Crystal; System; Method; Remark; Net s spin on the atom (in its PAW sphere) [electrons]; Net p spin on the atom (in its PAW sphere) [electrons]; Net d spin on the atom (in its PAW sphere) [electrons]
reduced-density amorphous InGaZnO4 (ρ = 5.24 g cm⁻³); "In atom (neighbours O at 2.04, 2.09, 2.10, 2.11 and 2.26 Å; nearest metal Zn at 2.85 Å; 6.44 Å from the defect) at an O vacancy holding one H (charge 0; as H on metal; the missing O was bonded to 2 Ga and 2 Zn; nearest metals Ga at 1.7 Å, Zn at 2.5 Å, Ga at 2.9 Å, In at 3.3 Å and Zn at 3.5 Å)"; HSE06 on r²SCAN geometries; "a learned potential made the glass; this form is never the stable one in HSE06"; 0.002; 0.002; 0.001